Computed values

[DFT (r2SCAN)] ZnCs₂Po₂ [C2/c], barium-for-cesium substitution, 1 of 12 replaced: lattice constant a = 10.90 Å, lattice constant b = 15.53 Å, lattice constant c = 7.429 Å, mean distance from the doped site to its 8 nearest neighbours = 3.721 Å, change in volume per atom = -1.224 %